{"compound": "bare Rh(111)", "system": "ordered monolayer of the carboxylic acid C9H18O2 (R-COOH → RCOO* + ½ H2, R = octyl)", "method": "r2SCAN+rVV10 on rev-vdW-DF2 geometries", "remark": "this kind of calculation missed its lab check", "packing density with the lowest energy per molecule (out of 4.02, 4.6 and 5.36) [molecules/nm²]": 4.02}
{"compound": "perovskite SrHfO3 with 2 Bi substituting for Sr and 1 Sr vacancy per 8 formula units", "system": "configuration: lowest-energy found, stress: none, space group: Pm, axes: pseudocubic (a ≤ b ≤ c)", "method": "GGA-PBEsol", "remark": "the same calculation in r2SCAN+rVV10 missed its lab check; the cell is polar, so this may be a frozen ferroelectric's response", "soft-mode frequency along a [cm-1]": 58, "soft-mode frequency along b [cm-1]": 190, "soft-mode frequency along c [cm-1]": 54, "soft-mode share of the ionic permittivity along a": 0.14, "soft-mode share of the ionic permittivity along b": 0.10, "soft-mode share of the ionic permittivity along c": 0.23}
{"compound": "Re", "space_group": "P63/mmc", "system": "dissolved Rh", "method": "RPBE on r2SCAN geometries", "remark": "the same calculation in r2SCAN missed its lab check on differences between solutes", "equilibrium activation energy of diffusion by vacancies, from its most stable site [eV]": 5.00}
{"compound": "BH3 adsorbed on Ru(0001) precovered with 3.1 Me-amd per nm²", "system": "1.59 nm² cell, Me-amd: N,N'-dimethylacetamidinate", "method": "rev-vdW-DF2", "remark": "this method missed its lab check on clean surfaces", "adsorption energy (negative if bound) [eV]": -2.65}
{"compound": "hydroxylated (110) face of rutile SnO2 with 4.7 terminal OH and 4.7 bridging OH per nm²", "system": "reaction O-H* + SnMe(NMe2)3 → O-Sn(NMe2)3* + CH4 (first ligand exchange), 1.29 nm² surface cell", "method": "HSE06-D3(BJ)//r2SCAN+rVV10", "remark": "r2SCAN+rVV10 missed its lab check on barriers; a barrierless path may exist; a lower path may exist; other bonds change too; sensitive to the slab's thickness", "reverse barrier (from the adsorbed products) [eV]": 2.56}
{"compound": "alpha-quartz SiO2", "space_group": "P3_221", "system": "pair made of sulfur at the oxygen position and hafnium at the silicon position, charge +1, spin 1/2, about C1 symmetry, nucleus: Si with 3 O at 1.60 Å and 1 S at 2.13 Å, 2.13 Å from the atom with the most spin", "method": "HSE", "net spin on the atom (in its Voronoi cell) [electrons]": 0.008, "net s spin on the atom (in its PAW sphere) [electrons]": -0.003, "net p spin on the atom (in its PAW sphere) [electrons]": -0.005, "net d spin on the atom (in its PAW sphere) [electrons]": 0.002}
{"compound": "the reaction POF3* → PF3* + O* on Pt(111)", "method": "r2SCAN+rVV10//rev-vdW-DF2", "remark": "the same calculation in rev-vdW-DF2 missed its lab check; the barrier may be too low, as DFT didn't follow the whole path", "activation barrier from the adsorbed reactant [eV]": 0.58, "energy of the transition state relative to the gas-phase reactant [eV]": 0.12}
{"compound": "a-HfO2 (6.7 F/nm²)", "system": "surface Hf atom (bonded to 3 O and 3 F, and to O of the adsorbate; 2.7 Å below the adsorbate-free surface's top heavy atom) beside intact adsorbed Mo(CO)6, θ = 0.84 nm⁻²", "method": "HSE06 ΔSCF on r2SCAN+rVV10 geometries", "remark": "its lab check passed, but had no case like this; one small patch, and a learned potential made the glass; the surface is metastable, as it has a lower form; its calibration, in a metal, may not carry over; less sure for a transition metal in a compound", "core-level Hf 4f7/2 binding energy (from the vacuum level of the adsorbate-free surface, calibrated to one measured line) [eV]": 22.75}
{"compound": "atomic N on the ferromagnetic Ni(111) surface", "system": "the most weakly bound atom of an adsorbed layer of 4.2 N atoms/nm² (2 per cell), with the others left on the surface, most stable site", "method": "rev-vdW-DF2", "largest displacement of a host atom (in the cell, from all its N atoms together) [Å]": 0.10, "strain energy of the host lattice (in the cell, from all its N atoms together) [eV]": 0.18}
{"compound": "amorphous In-Ga-Zn-O (In:Ga:Zn = 4:1:1)", "system": "In atom (bonded to 5 O; 3.20 Å from the defect) at an O vacancy (charge +2; the missing O was bonded to 2 In and 1 Zn; nearest metals Zn at 1.9 Å, In at 1.9 Å, In at 2.3 Å, In at 3.1 Å and In at 3.2 Å)", "method": "HSE06 on r2SCAN geometries", "remark": "such values missed their lab check, which had only other elements; a learned potential made the glass", "quadrupole coupling C_Q of ¹¹⁵In [MHz]": -242}
{"compound": "amorphous In-Ga-Zn-O (In:Ga:Zn = 1:3:2)", "system": "O atom (bonded to 2 Ga and 1 Zn; 2.64 Å from the defect) at an O vacancy with one H 3.8 Å away (charge -1; as H on metal; the missing O was bonded to 3 Ga; the metals nearest to the vacant site are Ga at 1.4 Å, In at 2.1 Å, Zn at 2.4 Å, Ga at 3.3 Å and Ga at 3.4 Å)", "method": "r²SCAN", "remark": "not checked against measurements; a learned potential made the glass; metals trap two of the electrons, and in HSE06 such forms are almost never as stable as charge +1; without the cell's charged background, about 0.2 eV higher per unit of positive charge; with the core hole its sign may differ", "initial-state O 1s binding-energy shift (relative to its element's mean in the defect-free film) [eV]": -0.25, "initial-state O 1s binding-energy shift (relative to the same atom without the defect) [eV]": -0.44}
{"compound": "cubic GaAs", "system": "pair made of the hydrogen interstitial and the arsenic vacancy, magnetic moment 0 μB in charge state 0 and 1 μB in charge state -1, metastable configuration in charge states 0 and -1", "method": "HSE", "remark": "one charge is never the lowest (negative U); other motions may carry the capture; from an extrapolated curve; such barriers missed their lab check, and real ones can be far lower", "Marcus capture barrier (hole capture at charge -1) [eV]": 0.36}
{"compound": "Cu2O", "space_group": "Pn-3m", "system": "interstitial S, in the lowest form on its migration path", "method": "HSE", "remark": "a rival form or path lies close; depends on the cell's size; not checked against measurements", "relaxation volume (charge 0) [Å³]": 21.3}
{"compound": "AlCl3 + HBr → AlBrCl2 + HCl (gas-phase protonolysis)", "method": "transition-state theory with Eckart tunneling on ωB97M-V//ωB97X-D3(BJ)", "remark": "this method missed its lab check on rates; overstated, as the saddle lies below the reactants", "log10 of the rate constant in cm³ molecule⁻¹ s⁻¹ (100 °C, high-pressure limit)": -12.3, "log10 of the rate constant in cm³ molecule⁻¹ s⁻¹ (200 °C, high-pressure limit)": -12.4, "log10 of the rate constant in cm³ molecule⁻¹ s⁻¹ (300 °C, high-pressure limit)": -12.5, "log10 of the rate constant in cm³ molecule⁻¹ s⁻¹ (400 °C, high-pressure limit)": -12.5}
{"compound": "alpha-Al2O3", "space_group": "R-3c", "system": "C on O's site next to C on O's site, in its lowest form at each charge", "method": "DD-r2SCAN", "remark": "the supercell may bias an open shell's anisotropy; not checked against measurements", "slope of the formation energy with tensile biaxial strain in the (001) plane (charge +1, Fermi level at the valence band top) [meV/%]": -204, "slope of the formation energy with tensile strain under uniaxial stress along [100] (charge +1, Fermi level at the valence band top, minimum over orientations) [meV/%]": -83, "slope of the formation energy with tensile strain under uniaxial stress along [100] (charge +1, Fermi level at the valence band top, maximum over orientations) [meV/%]": -60}
{"compound": "rupture of the Si–N linkage of the SiF2-NH moiety in a ring-shaped silicon nitride model cluster, SiF2NH(SiH2NH), by the HF2⁻ ion in water", "system": "3 additional explicit H₂O, etchant at 1 mol L⁻¹, alternative pathway (associative) rather than the lowest found", "method": "DLPNO-CCSD(T)/CBS//B3LYP-D4 plus ωB97M-V/SMD solvation", "remark": "this method missed its lab check; ωB97M-V's Si-N barriers are far below those from measured etch rates", "Gibbs energy barrier at 25 °C (largest rise from the reactants or any minimum reached first) [kJ/mol]": 29.6}
{"compound": "amorphous In-Ga-Zn-O (In:Ga:Zn = 2:3:1)", "system": "O atom (bonded to 1 In, 2 Ga and 1 Zn; 2.68 Å from the defect) at an O vacancy holding two H (charge 0; as two H on metals; the missing O was bonded to 1 In and 2 Ga; nearest metals In at 1.9 Å, Ga at 2.0 Å, Ga at 2.5 Å, Ga at 3.2 Å and Ga at 3.6 Å)", "method": "LAK on r2SCAN geometries", "remark": "such values missed their lab check; a learned potential made the glass; includes a lasting rearrangement of the glass", "quadrupole coupling C_Q of ¹⁷O [MHz]": -2.21}
{"compound": "aqueous conversion of [Ni(NH3)4(H2O)2]³⁺ (octahedral, doublet) to [Ni(NH3)4(H2O)2]³⁺ (octahedral, quartet)", "method": "PBE0-D3(BJ)/SMD//B3LYP-D4 with no outer waters", "remark": "not checked against measurements", "standard Gibbs energy change at 25 °C [kJ/mol]": 111.8}
{"compound": "free monolayer of h-BN", "system": "recoil ejection of N from the surface, single trajectory, topmost N bonded to 3 B atoms of the slab and given 20.66 eV of kinetic energy along the outward normal, 4.06 nm² supercell, T = 0 K", "method": "r2SCAN molecular dynamics", "gain in potential energy (at 40.11 fs) [eV]": 15.03, "gain in potential energy (at 51.81 fs) [eV]": 15.09}
{"compound": "AlI3 adsorbate on Al-terminated Al3Ta(110) bearing 17.9 Ta atoms nm⁻²", "system": "surface cell area 1.4 nm²", "method": "rev-vdW-DF2", "remark": "this method missed its lab check on clean surfaces; an adsorbed state may be short-lived; it may split as it lands", "adsorption energy (negative if bound) [eV]": -4.26, "change in adsorption energy from the clean surface (positive if weaker) [eV]": -1.59}
{"compound": "rutile (TiO2)", "system": "rhenium at the titanium position, N↑ − N↓ equivalent to 0 μB at q = +3 and 1 μB at q = +2", "method": "DD-r2SCAN", "remark": "depends on the cell's size; the host also self-traps holes; such barriers missed their lab check, and real ones can be far lower", "classical capture barrier from the configuration-coordinate curves (hole capture at charge +2) [eV]": 0.21, "Marcus capture barrier (hole capture at charge +2) [eV]": 0.22}
{"compound": "non-polar orthorhombic (Pbcn) HfO2 with Al on 6.25% of the cation sites and H on 3.12% of the anion sites", "system": "stress-free, one quasi-random Hf30Al2O62H2 cell", "method": "r2SCAN+rVV10", "remark": "not checked against measurements", "shortest edge of the pseudocubic cell [Å]": 4.893, "middle edge of the pseudocubic cell [Å]": 5.168, "longest edge of the pseudocubic cell [Å]": 5.678}
{"compound": "aqueous H2O2–HCl oxidation of the Ge–H bond of Ge(SiH3)3–H as a molecular model of SiGe", "system": "one-step oxidation by 1 molar preassociated etchant with 3 added explicit waters", "method": "PBE0-D3(BJ)/SMD//B3LYP-D4", "remark": "this method missed its lab check", "Gibbs energy of the reactant complex relative to the separated reactants (25 °C) [kJ/mol]": 28.9, "Gibbs energy of the transition state relative to the separated reactants (Ge-O forms, H-O forms, Ge-H breaks, O-O breaks and H transfer, 25 °C) [kJ/mol]": 105.1, "Gibbs energy of the product complex relative to the separated reactants (25 °C) [kJ/mol]": -353.9}
{"compound": "diffusion of the Ti self-interstitial along the coincidence interface of C54 TiSi2(001) with N-terminated wurtzite AlN(000-1)", "system": "0.1° twist, 4:9 matching of 2D unit cells, 2.5% and 1.9% strain on the AlN side, axes a, b, c in order of increasing length", "method": "RPBE", "remark": "the same calculation in r2SCAN missed its lab check; an idealized interface; the defect's lowest form includes an antisite, and might come apart", "segregation energy from the same defect in bulk TiSi2 (negative if bound) [eV]": -2.97}
{"compound": "gaseous Si(allyl)F3", "system": "name: (allyl)trifluorosilane", "method": "G0W0@ωB97X-D3(BJ)//ωB97X-D3(BJ)", "binding energy of occupied level 1 (counted from the highest, with levels of like energy grouped) [eV]": 10.2, "binding energy of occupied level 2 (counted from the highest, with levels of like energy grouped) [eV]": 13.1, "binding energy of occupied level 3 (counted from the highest, with levels of like energy grouped) [eV]": 13.6, "binding energy of occupied level 4 (counted from the highest, with levels of like energy grouped) [eV]": 14.5, "binding energy of occupied level 5 (counted from the highest, with levels of like energy grouped) [eV]": 15.5, "binding energy of occupied level 6 (counted from the highest, with levels of like energy grouped) [eV]": 15.5}
{"compound": "Ge", "space_group": "P6_3/mmc", "system": "lonsdaleite-type (hexagonal diamond)", "method": "r²SCAN", "lattice constant a [Å]": 4.000, "lattice constant c [Å]": 6.609}
{"compound": "aqueous conversion of [WO(C4H4O6)(OH)(H2O)] (distorted square pyramidal, doublet, ligand bound by 1 alcohol O and 1 carboxyl O, protonated at alcohol O and carboxyl O) to [WO(C4H5O6)(OH)2(H2O)2] (octahedral, doublet, ligand bound by 1 carboxyl O, protonated at alcohol O ×2 and carboxyl O)", "system": "balanced by liquid water; ligand, in any protonation state: L-tartrate", "method": "ωB97M-V/SMD//B3LYP-D4 with no outer waters", "remark": "not checked against measurements", "standard Gibbs energy change at 25 °C [kJ/mol]": 4.4}
{"compound": "SiHCl3* → SiHCl2* + Cl* on Ru/Si-terminated RuSi(110) (CsCl-type) with 14.4 Si per nm² already adsorbed", "system": "surface cell area 0.97 nm²", "method": "rev-vdW-DF2", "remark": "this method missed its lab check on clean surfaces' barriers; the surface itself rearranges", "activation barrier from the adsorbed reactant [eV]": 0.74, "reverse activation barrier from the separately adsorbed products [eV]": 1.28, "energy of the transition state relative to the gas-phase reactant [eV]": 0.32}
{"compound": "amorphous oxide of In and Zn in the atomic ratio 1:5", "system": "12 In atoms, non-defective cell, melt-quench realization 6", "method": "r²SCAN", "remark": "not checked against measurements; a learned potential made the glass", "standard deviation over atoms of the initial-state In 1s shift [eV]": 0.23, "lowest initial-state In 1s binding-energy shift (relative to their mean) [eV]": -0.40, "highest initial-state In 1s binding-energy shift (relative to their mean) [eV]": 0.39}
{"compound": "NiSi2", "space_group": "Fm-3m", "system": "copper at the silicon position, Δμ_i ≤ 0 and vacancy E_f ≥ 0 as the only bounds on the rich limits, no limits from other compounds", "method": "PBEsol on r2SCAN geometries", "remark": "not checked against measurements", "solution energy (Ni-rich, Cu from bulk Cu) [eV]": -1.00, "solution energy (Si-rich, Cu from bulk Cu) [eV]": -0.33}
{"compound": "monoclinic ZrO2", "space_group": "P2_1/c", "system": "pair made of strontium at the zirconium position and nitrogen at the oxygen position, charge +3, at a 3-fold site of O, C1 symmetry, local vibrational mode: the highest of 2", "method": "PBEsol at r2SCAN's lattice", "remark": "its lab check passed, but had no case like this", "harmonic wavenumber [cm-1]": 1239}
{"compound": "4H-SiC", "space_group": "P63mc", "system": "Be on Si's site next to Mg on Si's site, 4H polytype, charge 0, spin 1, on the hexagonal site of Si and the hexagonal site of Si, about C1 symmetry, nucleus: Be with 3 C at 1.79 to 1.82 Å, part of the defect, 3.6 Å from the atom with the most spin", "method": "DD-PBE0 on HSE06 geometries", "remark": "may be spin-contaminated", "isotropic ⁹Be hyperfine coupling a [MHz]": -0.10, "axial ⁹Be hyperfine coupling b (A∥ = a + 2b) [MHz]": 0.28, "quadrupole coupling eQVzz/h of ⁹Be [MHz]": 1.40, "net spin on the atom (in its Voronoi cell) [electrons]": -0.015}